Task: estimate the optB88-vdW result for neutral antisite platinum on the zinc sublattice (12-fold site) in Pt<sub>5</sub>Zn<sub>6</sub> (No. 71) (periodic cell with 33 atoms).
Answer: density of states within about 0.4 eV of the Fermi level 0.282 states/eV per atom

Task: estimate the r²SCAN+rVV10 result for a nickel dopant on a copper site (site 3 of 3) in Mg<sub>3</sub>IrCu<sub>2</sub> (No. 164) (1 of 12 replaced).
Answer: density of states within about 0.4 eV of the Fermi level 0.335 states/eV per atom

Task: estimate the vdW-DF3-opt1 result for a tellurium dopant on a sulfur site (next to 2 La and 4 Y) in La<sub>3</sub>Y<sub>5</sub>S<sub>8</sub> (No. 166) (1 of 16 replaced).
Answer: density of states within about 0.4 eV of the Fermi level 0.480 states/eV per atom

Q: What does optPBE-vdW give for NbV2Cr21 (C2/m)?
A: The density of states within about 0.4 eV of the Fermi level is 0.688 states/eV per atom.